Simulation summary

Compound; Symmetry; Functional; Density [g/cm3]; Mean nearest-neighbour (NN) spacing [Å]; Cell length a [Å]; Lattice parameter b [Å]; Cell parameter along the c axis [Å]; ⟨d⟩ from the Ga site to its 6 NNs [Å]
YSc2GaN4; Pmmm; DFT-HSE06; 5.414; 2.204; 3.179; 4.648; 6.321; 2.205